[r2SCAN] ZrTiAs2 (space group P63mc), (11-20) surface, 3.7 Å film: calculated band gap Eg = 0.00 eV